Simulation summary

Pd3CuSn4 in P-3m1, (10-10) surface, 3.6 Å film
functional: PBE
surface energy: 0.77 J/m2

Ru2GeSi in P21, (001) surface, 9.5 Å film
functional: LDA
remark: doubtful: it includes the strain energy of another functional's geometry
surface energy: 2.59 J/m2

(11-20)-oriented B3As2Sb surface in P3m1, 5.2 Å thick
functional: PW91
remark: doubtful: it includes the strain energy of another functional's geometry
surface energy: 1.25 J/m2

(100)-oriented ordered Ga0.4Al0.6Sb surface in C2, 4.8 Å thick
functional: PET-MAD-S 1.6 (machine-learned potential)
surface energy: 0.97 J/m2

(001)-oriented SrZnO2 surface in Pnma, 11.3 Å thick
functional: PET-OMat-S+D3(BJ) (machine-learned potential)
surface energy: 1.22 J/m2

(100)-oriented LiAgF2 surface in Pmn21, 9.4 Å thick
functional: WC
surface energy: 0.39 J/m2

(110)-oriented Ru2FeSn surface in Fm-3m, 6.5 Å thick
functional: WC
remark: doubtful: it includes the strain energy of another functional's geometry
surface energy: 2.01 J/m2

(100)-oriented InGa2As3 surface in Imm2, 4.1 Å thick
functional: SevenNet-l3i5 (machine-learned potential)
surface energy: 0.42 J/m2